Task: estimate the hybrid DFT (HSE06) result for tetragonal AlFeMnMo [P4mm, tetragonal] (+2.4% biaxial strain in the (100) plane).
Answer: density of states N(E) averaged over approximately EF ± 0.2 eV 0.200 states/eV per atom, avg. Fermi velocity vF 4.101 10⁵ m/s, strain energy 21.00 meV atom⁻¹ and mean in-plane stress (negative in compression) 10.75 GPa

Q: What does hybrid DFT (HSE06) give for La4CuZn [P4/mmm] (remark: doubtful)?
A: The density of states N(E) averaged over approximately EF ± 0.2 eV is 0.767 states/eV per atom.

Task: estimate the DFT (PBEsol) result for hexagonal NiHfP [P-6m2, hexagonal] (-2.4% biaxial strain in the (0001) plane).
Answer: density of states N(E) averaged over approximately EF ± 0.2 eV 0.519 states/eV per atom, avg. Fermi velocity vF 4.592 10⁵ m/s, strain energy 21.64 meV atom⁻¹ and mean in-plane stress (negative in compression) -10.83 GPa

Q: What does DFT (LDA) give for hexagonal InZnMg [P-62m, hexagonal]?
A: The density of states N(E) averaged over approximately EF ± 0.2 eV is 0.297 states/eV per atom.